Calculated properties

Task: estimate the MGGAC result for a neutral Rh vacancy defect (Vac_Rh) in SrRhGeSi2 (I4mm) (cell size N_atoms = 25).
Answer: mean density of states in a window of roughly ±0.4 eV centred on EF 0.341 states/eV per atom

Task: estimate the DFT (r2SCAN) result for Sr substituting for Ba (site 1 of 2) in NaBa3Ru2O9 (P-3m1) (1 in 6).
Answer: mean density of states in a window of roughly ±0.4 eV centred on EF 0.627 states/eV per atom

Task: estimate the DFT (r2SCAN) result for a Ni dopant on a Pt site (Ni_Pt) (site 1 of 5) in VPt14Zn (P4/mmm) (sublattice concentration 1/28).
Answer: mean density of states in a window of roughly ±0.4 eV centred on EF 1.028 states/eV per atom, near-EF spin polarization 0.25 %, net μ_spin per cell 2.868 Bohr magnetons and highest spin magnetic moment among all atomic sites 1.120 Bohr magnetons

Q: What does SG4 give for Sc2Rh4ZnIn (C2/m)?
A: The mean density of states in a window of roughly ±0.4 eV centred on EF is 0.370 states/eV per atom.

Task: estimate the optPBE-vdW result for Co7Ag3 (Amm2).
Answer: mean density of states in a window of roughly ±0.4 eV centred on EF 1.052 states/eV per atom, near-EF spin polarization -68.36 % and highest spin magnetic moment among all atomic sites 1.725 Bohr magnetons

Task: estimate the r2SCAN+SOC result for Si substituting for Cu in L10 AuCu (P4/mmm) (1 in 16).
Answer: mean density of states in a window of roughly ±0.4 eV centred on EF 0.298 states/eV per atom

Q: What does r2SCAN+SOC give for a Nb dopant on a Ca site (Nb_Ca) in CaCu2O3 (Pmmn) (sublattice concentration 1/8)?
A: The mean density of states in a window of roughly ±0.4 eV centred on EF is 0.336 states/eV per atom.

Task: estimate the DFT (r2SCAN) result for a P dopant on a C site (P_C) in V4In2CN (P-3m1) (sublattice concentration 1/4).
Answer: mean density of states in a window of roughly ±0.4 eV centred on EF 0.739 states/eV per atom

Task: estimate the HSEsol result for a P dopant on a S site (P_S) (site 2 of 4) in Mo3SnS4Se4 (P3m1) (sublattice concentration 1/12).
Answer: mean density of states in a window of roughly ±0.4 eV centred on EF 0.139 states/eV per atom

Task: estimate the DFT (r2SCAN) result for a neutral Ge-on-Te antisite (Ge_Te) (site 2 of 2) in Y8GaGe3Te4 (R-3m) (cell size N_atoms = 32).
Answer: mean density of states in a window of roughly ±0.4 eV centred on EF 0.480 states/eV per atom

Task: estimate the hybrid DFT (HSE06) result for a neutral In vacancy (5-fold site) in BaAuIn3 (I4mm) (25-atom cell).
Answer: mean density of states in a window of roughly ±0.4 eV centred on EF 0.410 states/eV per atom

Q: What does DFT-PBEsol give for GeNb2SiSb2 (P-4m2)?
A: The mean density of states in a window of roughly ±0.4 eV centred on EF is 0.237 states/eV per atom.